Calculated properties

Q: What does r2SCAN give for a Zn atom (bonded to 4 O; 3.77 Å from the defect) at interstitial H (charge -1; as H on metal; nearest metals Zn at 1.6 Å, Zn at 1.6 Å, Zn at 2.6 Å, Zn at 2.7 Å and Zn at 2.9 Å) in amorphous indium zinc oxide with an atomic In:Zn ratio of 1:5 (remark: such values missed their lab check; a learned potential made the glass; the structure isn't a minimum in HSE06; usually not the lowest form at this charge; includes a lasting rearrangement of the glass)?
A: The zinc-67 quadrupolar coupling C_Q is 34.5 MHz and the quadrupolar asymmetry is 0.38.

Task: estimate the HSE06 on r²SCAN geometries result for a Zn atom (bonded to 4 O; 3.73 Å from the defect) at interstitial H (charge +1; as a hydroxyl; nearest metals Zn at 2.3 Å, Zn at 2.5 Å, Zn at 2.5 Å, In at 2.6 Å and Zn at 2.7 Å) in amorphous indium zinc oxide with an atomic In:Zn ratio of 1:2 (remark: such values missed their lab check; a learned potential made the glass).
Answer: zinc-67 quadrupolar coupling C_Q 15.0 MHz

Task: estimate the HSE06 on r²SCAN geometries result for a Zn atom (bonded to 4 O; 3.60 Å from the defect) at an O vacancy (charge +2; the missing O was bonded to 4 Zn; nearest metals Zn at 2.1 Å, Zn at 2.6 Å, Zn at 2.7 Å, Zn at 2.8 Å and Zn at 3.4 Å) in amorphous gallium zinc oxide with an atomic Ga:Zn ratio of 1:5 (remark: such values missed their lab check; a learned potential made the glass).
Answer: zinc-67 quadrupolar coupling C_Q 8.6 MHz

Q: What does HSE06 on r²SCAN geometries give for a Zn atom (bonded to 4 O at 1.92 to 2.07 Å) in a-In–Ga–Zn–O with cation ratio In:Ga:Zn = 3:2:1 (non-defective cell, melt-quench realization 5) (remark: such values missed their lab check; a learned potential made the glass)?
A: The zinc-67 quadrupolar coupling C_Q is 23.1 MHz.

Q: What does r2SCAN give for a Zn atom (bonded to 5 O at 1.94 to 2.23 Å) in amorphous In-Ga-Zn oxide (In:Ga:Zn = 1:2:1) (defect-free, quenched sample 5) (remark: such values missed their lab check; a learned potential made the glass)?
A: The zinc-67 quadrupolar coupling C_Q is -13.6 MHz and the quadrupolar asymmetry is 0.68.

Task: estimate the LAK on r²SCAN geometries result for a Zn atom (with a share of the trapped electrons; neighbours O at 1.91, 2.00 and 2.35 Å; nearest metal Zn at 2.31 Å; 2.58 Å from the defect) at interstitial H (charge -1; as a hydroxyl; nearest metals Ga at 2.5 Å, Zn at 2.5 Å, Zn at 2.5 Å, Zn at 2.6 Å and Ga at 2.7 Å) in amorphous gallium zinc oxide with an atomic Ga:Zn ratio of 2:1 (remark: such values missed their lab check; a learned potential made the glass; metals trap two of the electrons; includes a lasting rearrangement of the glass).
Answer: zinc-67 quadrupolar coupling C_Q 32.3 MHz and quadrupolar asymmetry 0.75

Q: What does r2SCAN give for a Zn atom (bonded to 4 O; 3.42 Å from the defect) at an O vacancy with one H 4.0 Å away (charge -1; as H on metal; the missing O was bonded to 2 Ga and 2 Zn; the metals nearest to the vacant site are Ga at 1.3 Å, Zn at 1.8 Å, Zn at 2.0 Å, Zn at 3.1 Å and Ga at 3.6 Å) in a-In–Ga–Zn–O with cation ratio In:Ga:Zn = 1:3:6 (remark: such values missed their lab check; a learned potential made the glass; metals trap two of the electrons, and in HSE06 such forms are almost never as stable as charge +1; includes a lasting rearrangement of the glass)?
A: The zinc-67 quadrupolar coupling C_Q is 25.8 MHz and the quadrupolar asymmetry is 0.33.

Q: What does HSE06 on r²SCAN geometries give for a Zn atom (bonded to 4 O; 3.56 Å from the defect) at interstitial H (charge -1; as H on metal; nearest metals Zn at 1.6 Å, Zn at 1.6 Å, Ga at 3.0 Å, Zn at 3.5 Å and Zn at 3.6 Å) in amorphous Ga-Zn oxide (Ga:Zn = 1:2) (remark: such values missed their lab check; a learned potential made the glass; usually not the lowest form at this charge; includes a lasting rearrangement of the glass)?
A: The zinc-67 quadrupolar coupling C_Q is 18.6 MHz.

Q: What does r2SCAN give for a Zn atom (bonded to 4 O; 3.73 Å from the defect) at an O vacancy (charge 0; the missing O was bonded to 3 Ga; nearest metals Ga at 1.2 Å, Ga at 1.7 Å, Ga at 3.0 Å, Zn at 3.1 Å and Ga at 3.5 Å) in a-In–Ga–Zn–O with cation ratio In:Ga:Zn = 1:4:1 (remark: such values missed their lab check; a learned potential made the glass)?
A: The zinc-67 quadrupolar coupling C_Q is 19.0 MHz and the quadrupolar asymmetry is 0.69.

Q: What does HSE06 on r²SCAN geometries give for a Zn atom (bonded to 5 O at 1.95 to 2.22 Å) in amorphous gallium zinc oxide with an atomic Ga:Zn ratio of 1:1 (non-defective cell, melt-quench realization 3) (remark: such values missed their lab check; a learned potential made the glass)?
A: The zinc-67 quadrupolar coupling C_Q is -15.0 MHz.

Task: estimate the HSE06 on r²SCAN geometries result for a Zn atom (bonded to 4 O at 1.94 to 2.14 Å) in a-In–Ga–Zn–O with cation ratio In:Ga:Zn = 2:1:3 (non-defective cell, melt-quench realization 3) (remark: such values missed their lab check; a learned potential made the glass).
Answer: zinc-67 quadrupolar coupling C_Q -21.8 MHz

Task: estimate the r2SCAN result for a Zn atom (bonded to 5 O; 3.88 Å from the defect) at an O vacancy with one H 2.6 Å away (charge -1; as H on metal; the missing O was bonded to 2 In and 2 Zn; the metals nearest to the vacant site are In at 1.6 Å, In at 1.9 Å, Zn at 2.6 Å, Zn at 2.7 Å and Zn at 2.9 Å) in a-In–Ga–Zn–O with cation ratio In:Ga:Zn = 5:1:6 (remark: such values missed their lab check; a learned potential made the glass; it may ionize in a larger cell; metals trap two of the electrons, and in HSE06 such forms are almost never as stable as charge +1).
Answer: zinc-67 quadrupolar coupling C_Q -13.7 MHz and quadrupolar asymmetry 0.68

Task: estimate the HSE06 on r²SCAN geometries result for a Zn atom (with a share of the trapped electrons; neighbours O at 1.98, 2.06 and 2.15 Å; nearest metal Zn at 2.44 Å; 1.75 Å from the defect) at an O vacancy with one H 3.7 Å away (charge -1; as H on metal; the missing O was bonded to 4 Zn; the metals nearest to the vacant site are Zn at 1.3 Å, Zn at 1.7 Å, Zn at 1.7 Å, Zn at 2.8 Å and In at 3.3 Å) in amorphous In-Zn oxide (In:Zn = 1:3) (remark: such values missed their lab check; a learned potential made the glass; it may ionize in a larger cell; metals trap two of the electrons, and in HSE06 such forms are almost never as stable as charge +1; includes a lasting rearrangement of the glass).
Answer: zinc-67 quadrupolar coupling C_Q -23.6 MHz and quadrupolar asymmetry 0.36

Task: estimate the HSE06 on r²SCAN geometries result for a Zn atom (bonded to 5 O; to 4 O without the defect; 2.66 Å from the defect) at interstitial H (charge -1; as a hydroxyl; nearest metals Zn at 2.5 Å, Zn at 2.7 Å, In at 2.7 Å, In at 3.0 Å and In at 3.0 Å) in amorphous In-Zn oxide (In:Zn = 2:1) (remark: such values missed their lab check; a learned potential made the glass; the structure isn't a minimum in HSE06; it may ionize in a larger cell; metals trap two of the electrons, and in HSE06 such forms are almost never as stable as charge +1; includes a lasting rearrangement of the glass).
Answer: zinc-67 quadrupolar coupling C_Q -25.9 MHz

Task: estimate the r2SCAN result for a Zn atom (bonded to 4 O; 3.69 Å from the defect) at an O vacancy (charge 0; the missing O was bonded to 1 In and 2 Zn; nearest metals In at 1.2 Å, Zn at 1.8 Å, Zn at 1.8 Å, In at 3.4 Å and Zn at 3.5 Å) in amorphous indium zinc oxide with an atomic In:Zn ratio of 1:1 (remark: such values missed their lab check; a learned potential made the glass).
Answer: zinc-67 quadrupolar coupling C_Q 17.2 MHz and quadrupolar asymmetry 0.81

Q: What does LAK on r²SCAN geometries give for a Zn atom (bonded to 4 O; 2.51 Å from the defect) at interstitial H (charge -1; as a hydroxyl; nearest metals Zn at 2.4 Å, Zn at 2.5 Å, Zn at 2.5 Å, Ga at 2.5 Å and Zn at 2.9 Å) in amorphous In-Ga-Zn oxide (In:Ga:Zn = 1:1:2) (remark: such values missed their lab check; a learned potential made the glass; it may ionize in a larger cell; metals trap two of the electrons, and in HSE06 such forms are almost never as stable as charge +1)?
A: The zinc-67 quadrupolar coupling C_Q is 26.3 MHz.